Computed values

Within r2SCAN+U, Bi$_2$ZnCrO$_6$ (space group No. 1) is found to have an avg. Bader charge (Bi) of 1.94 e, an avg. Bader charge (Zn) of 1.36 e, an avg. Bader charge (Cr) of 2.04 e and an avg. Bader charge (O) of -1.21 e. Nb$_4$VMo (space group No. 164) was studied in r2SCAN meta-GGA, where its avg. Bader charge (Nb) equals 0.10 e, its avg. Bader charge (V) equals 0.35 e and its avg. Bader charge (Mo) equals -0.76 e. RbBiCl$_4$ (space group No. 15) was studied in r2SCAN+rVV10, where its avg. Bader charge (Rb) equals 0.89 e, its avg. Bader charge (Bi) equals 1.75 e and its avg. Bader charge (Cl) equals -0.66 e. Within r2SCAN meta-GGA, KAu(NO3)4 (space group P21/c) is found to have an avg. Bader charge (K) of 0.91 e, an avg. Bader charge (Au) of 1.32 e, an avg. Bader charge (N) of 0.90 e and an avg. Bader charge (O) of -0.49 e. MnAg$_2$Au$_8$ (space group No. 12) was studied in r2SCAN meta-GGA, where its avg. Bader charge (Mn) equals 1.11 e, its avg. Bader charge (Ag) equals 0.25 e and its avg. Bader charge (Au) equals -0.20 e. C$_{11}$H$_{17}$NO$_3$S (space group No. 2) was studied in r2SCAN+rVV10, where its avg. Bader charge (C) equals 0.05 e, its avg. Bader charge (H) equals 0.10 e, its avg. Bader charge (O) equals -1.33 e, its avg. Bader charge (N) equals -1.49 e and its avg. Bader charge (S) equals 3.23 e. Within r2SCAN meta-GGA, L21 ScCo$_2$Ga is found to have an avg. Bader charge (Sc) of 1.44 e, an avg. Bader charge (Co) of -0.64 e and an avg. Bader charge (Ga) of -0.15 e. Within r2SCAN meta-GGA, Y3Au4Al2 (space group C2/m) is found to have an avg. Bader charge (Y) of 1.78 e, an avg. Bader charge (Au) of -2.03 e and an avg. Bader charge (Al) of 1.39 e. Ti4Bi3 (space group I-43d) was studied in r2SCAN meta-GGA, where its avg. Bader charge (Ti) equals 1.07 e and its avg. Bader charge (Bi) equals -1.42 e. Within r2SCAN+rVV10, V$_2$OF$_8$ (space group No. 13) is found to have an avg. Bader charge (V) of 2.54 e, an avg. Bader charge (O) of -0.81 e and an avg. Bader charge (F) of -0.53 e. Within r2SCAN meta-GGA, AgCuOS (space group P21/m) is found to have an avg. Bader charge (Ag) of 0.55 e, an avg. Bader charge (Cu) of 1.16 e, an avg. Bader charge (O) of -1.04 e and an avg. Bader charge (S) of -0.67 e. benitoite-type BaSnSi3O9 was studied in r2SCAN meta-GGA, where its avg. Bader charge (Ba) equals 1.72 e, its avg. Bader charge (Sn) equals 2.71 e, its avg. Bader charge (Si) equals 3.33 e and its avg. Bader charge (O) equals -1.60 e. Y$_4$ZrSi$_3$ (space group No. 162) was studied in r2SCAN meta-GGA, where its avg. Bader charge (Y) equals 1.44 e, its avg. Bader charge (Zr) equals 1.18 e and its avg. Bader charge (Si) equals -2.16 e. Within r2SCAN meta-GGA, Sc2RuAl4Ge2 (space group I4/mmm) is found to have an avg. Bader charge (Sc) of 1.50 e, an avg. Bader charge (Ru) of -5.01 e, an avg. Bader charge (Al) of 1.56 e and an avg. Bader charge (Ge) of -2.10 e. Within r2SCAN+rVV10, C$_8$H$_{10}$Cu$_2$F$_4$N$_4$O$_2$ (space group No. 14) is found to have an avg. Bader charge (Cu) of 1.31 e, an avg. Bader charge (C) of 0.58 e, an avg. Bader charge (O) of -1.25 e, an avg. Bader charge (N) of -1.30 e, an avg. Bader charge (H) of 0.35 e and an avg. Bader charge (F) of -0.77 e. Within r2SCAN+rVV10, Na$_4$PbGe$_2$Se$_6$ (space group No. 5) is found to have an avg. Bader charge (Na) of 0.86 e, an avg. Bader charge (Pb) of 0.98 e, an avg. Bader charge (Ge) of 0.81 e and an avg. Bader charge (Se) of -1.00 e. Y6MnTe2 (space group P-62m) was studied in r2SCAN+rVV10, where its avg. Bader charge (Y) equals 1.07 e, its avg. Bader charge (Mn) equals -2.79 e and its avg. Bader charge (Te) equals -1.83 e. Within r2SCAN meta-GGA, Hf$_8$CN$_4$ (space group No. 166) is found to have an avg. Bader charge (Hf) of 1.30 e, an avg. Bader charge (C) of -2.44 e and an avg. Bader charge (N) of -2.00 e. Within r2SCAN+U, TiV$_7$O$_{12}$ (space group No. 1) is found to have an avg. Bader charge (Ti) of 2.34 e, an avg. Bader charge (V) of 1.89 e and an avg. Bader charge (O) of -1.30 e. RbCeMgBr$_6$ (space group No. 163) was studied in r2SCAN+U, where its avg. Bader charge (Rb) equals 0.88 e, its avg. Bader charge (Ce) equals 2.01 e, its avg. Bader charge (Mg) equals 1.72 e and its avg. Bader charge (Br) equals -0.77 e. Within r2SCAN meta-GGA, TaRu$_3$ (space group No. 139) is found to have an avg. Bader charge (Ta) of 1.41 e and an avg. Bader charge (Ru) of -0.47 e. GaGeSe$_3$ (space group No. 162) was studied in r2SCAN+rVV10, where its avg. Bader charge (Ga) equals 1.09 e, its avg. Bader charge (Ge) equals 0.74 e and its avg. Bader charge (Se) equals -0.61 e. CaAgZn10 (space group Pmmm) was studied in r2SCAN meta-GGA, where its avg. Bader charge (Ca) equals 1.36 e, its avg. Bader charge (Ag) equals -0.04 e and its avg. Bader charge (Zn) equals -0.13 e. chalcopyrite cadmium germanium phosphide was studied in r2SCAN meta-GGA, where its avg. Bader charge (Cd) equals 0.64 e, its avg. Bader charge (Ge) equals 0.79 e and its avg. Bader charge (P) equals -0.71 e. Ce$_2$O$_2$S (space group No. 164) was studied in r2SCAN meta-GGA, where its avg. Bader charge (Ce) equals 2.03 e, its avg. Bader charge (O) equals -1.36 e and its avg. Bader charge (S) equals -1.35 e. Within r2SCAN meta-GGA, Ni8N (space group Fm-3m) is found to have an avg. Bader charge (Ni) of 0.14 e and an avg. Bader charge (N) of -1.12 e. Na$_4$Sn$_3$S$_8$ (space group No. 15) was studied in r2SCAN meta-GGA, where its avg. Bader charge (Na) equals 0.87 e, its avg. Bader charge (Sn) equals 1.64 e and its avg. Bader charge (S) equals -1.05 e. Sr$_2$LaZn$_9$ (space group No. 166) was studied in r2SCAN meta-GGA, where its avg. Bader charge (Sr) equals 1.24 e, its avg. Bader charge (La) equals 1.39 e and its avg. Bader charge (Zn) equals -0.43 e. TiNi$_4$Rh (space group No. 216) was studied in r2SCAN meta-GGA, where its avg. Bader charge (Ti) equals 1.57 e, its avg. Bader charge (Ni) equals -0.25 e and its avg. Bader charge (Rh) equals -0.56 e. K$_2$NpTa$_3$O$_{12}$ (space group No. 166) was studied in r2SCAN meta-GGA, where its avg. Bader charge (K) equals 0.93 e, its avg. Bader charge (Np) equals 2.99 e, its avg. Bader charge (Ta) equals 3.07 e and its avg. Bader charge (O) equals -1.17 e. La$_3$IrSn (space group No. 62) was studied in r2SCAN meta-GGA, where its avg. Bader charge (La) equals 1.28 e, its avg. Bader charge (Ir) equals -2.02 e and its avg. Bader charge (Sn) equals -1.81 e. Within r2SCAN+rVV10, NiPt3Te8 (space group C2/m) is found to have an avg. Bader charge (Ni) of 0.14 e, an avg. Bader charge (Pt) of -0.45 e and an avg. Bader charge (Te) of 0.15 e.